Simulation summary

G0W0@ωB97X-D3(BJ)//ωB97X-D3(BJ) predicts that gaseous PdF3 (name: palladium trifluoride) (remark: not checked against measurements) has a vertical ionization energy from occupied level 1 (counted from the HOMO, degenerate levels as one) of 12.7 eV, a vertical ionization energy from occupied level 2 (counted from the HOMO, degenerate levels as one) of 13.1 eV, a vertical ionization energy from occupied level 3 (counted from the HOMO, degenerate levels as one) of 13.2 eV, a vertical ionization energy from occupied level 4 (counted from the HOMO, degenerate levels as one) of 13.4 eV, a vertical ionization energy from occupied level 5 (counted from the HOMO, degenerate levels as one) of 14.3 eV and a vertical ionization energy from occupied level 6 (counted from the HOMO, degenerate levels as one) of 14.3 eV.